Formula  Space group  System  Theory  Remark  Result
Hg3ZnS2Se2  Pmm2  Br substituting for Se, 1 in 8  MACE-MPA-0 (machine-learned potential)  -  ΔE_sub -0.34 eV
L21 AlCo₂Nb  -  (110) face, 8.3 Å thin film  HSE12s  doubtful  vacuum work function 4.56 eV
LaCO  C2/m  (010) face, 5.9 Å thin film  LDA  doubtful: it includes the strain energy of another functional's geometry  surface energy σ 1.05 J m-2
Sn₃AuPt₄La₂  P4̄m2  neutral Sn vacancy (V_Sn) (8-fold site), 30-atom supercell, referenced to the pure elements  GGA-PBEsol  -  formation energy 2.05 eV
rubidium calcium trichloride  I4/mcm  (100) face, 14.7 Å thin film  r²SCAN  -  average nearest-neighbor distance 2.811 angstrom; slab thickness d between the centres of the outermost atoms 13.86 angstrom; shortest nearest-neighbor distance 2.598 angstrom
SrIn4Ga3  P4/mmm  -  GGA-PBEsol  -  DOS within ~0.4 eV of EF 0.344 states/eV per atom
MoTiGe₄  F222  (110) face, 6.4 Å thin film  r2SCAN+SOC  -  vacuum work function 4.49 eV
LaH2Cl  R-3m  sheet, 3 layers  r2SCAN+D3(BJ)  -  valence band maximum below the vacuum level 6.47 eV
Cu₄RhTa  F4̄3m  Pd substituting for Cu (Pd_Cu), 3.12% Pd-doped  r2SCAN+SOC  -  DOS within ~0.4 eV of EF 0.397 states/eV per atom
MoW₂NbS₈  P1  Cr substituting for W (Cr_W) (site 1 of 2), site fraction 1/6  HSE06+D3(BJ)  doubtful: it includes the strain energy of another functional's geometry  ΔE_sub 1.65 eV
Ga₃Rh₂Sr₂  C2/m  Ni substituting for Rh (Ni_Rh), site fraction 1/8  GGA-PBEsol  -  ΔE_sub 0.67 eV
In₂Zr  I4₁/amd  (001) face, 6.8 Å thin film  MVS  -  calculated Eg 0.00 eV